Calculated properties

| Compound | System | Theory | Remark | Jump barrier of a neighbouring W atom into the vacant site [eV] |
|---|---|---|---|---|
| a vacancy of W in amorphous Ta40W35Si25 | mean over sites | RPBE on r²SCAN geometries | not checked against measurements; a learned potential made the glass; only 2 sites gave a value; sites were chosen for an easy hop of the host's atom | 1.43 |
| a vacancy of W in amorphous Ru46W28N26 | mean over sites | PBEsol on r²SCAN geometries | not checked against measurements; a learned potential made the glass; only 2 sites gave a value; sites were chosen for an easy hop of the host's atom | 1.29 |